Calculated properties

[HSE06 on r2SCAN geometries] amorphous ternary oxide containing gallium and zinc in a mole ratio of 1 to 1, O atom (bonded to 2 Ga and 1 Zn; 3.83 Å from the defect) at interstitial H (charge +1; as a hydroxyl; nearest metals Ga at 2.3 Å, Zn at 2.3 Å, Ga at 2.4 Å, Ga at 2.6 Å and Zn at 2.8 Å) (remark: such values missed their lab check; a learned potential made the glass): ¹⁷O NMR quadrupolar coupling parameter C_Q = 4.63 MHz